* Ba3Rh2H12 (P-3m1): HSE06 theoretical minimum direct band gap 4.31 eV, theoretical SOC-corrected band gap 4.04 eV
* Ca2NiPd3As4 (#115): r2SCAN absolute value of the nuclear quadrupole coupling constant of nickel 1.14 MHz, frequency of the uppermost Ni NQR line 0.570 MHz